DFT results

- (100)-oriented SnSi2O6 surface [C2/c], top layer O, then Sn, from the bulk band edges: DFT-r2SCAN electron affinity χ 4.47 eV
- (01-12)-oriented Chevrel-phase YMo6S8 surface, top layer S, then half a plane of S and Mo: DFT-r2SCAN E_surf 0.74 J m⁻²
- (111)-oriented Ca6NbO8 surface [Fm-3m], top layer half a plane of Ca, then O, from the bulk band edges: DFT-HSE06 ionization potential (IP) 3.63 eV
- PbSe1−xSx (x = 0.756) [Fm-3m], chemically disordered alloy: DFT-HSE06 computed band-gap bowing -0.01 eV